{"compound": "amorphous InGaZnO4 with a low mass density of 5.53 g cm⁻³", "system": "O atom (bonded to 1 In, 2 Ga and 1 Zn; 3.46 Å from the defect) at interstitial H (charge -1; as H on metal; nearest metals In at 1.7 Å, Ga at 2.9 Å, In at 2.9 Å, Ga at 3.4 Å and Ga at 3.5 Å)", "method": "HSE06 on r2SCAN geometries", "remark": "such values missed their lab check; a learned potential made the glass; usually not the lowest form at this charge; includes a lasting rearrangement of the glass", "quadrupole coupling C_Q of ¹⁷O [MHz]": -2.34}